Computed values

1. zinc-blende GaAs (F-43m), interstitial W, net spin 2 μB at charge +2 and 1 μB at charge +1: HSE (remark: such values missed their lab check) free-to-bound emission linewidth at 0 K (electron capture in charge state +2) 0.11 eV, 0 K emission peak width (FWHM) for capture of a VBM hole by the +1 charge state 0.12 eV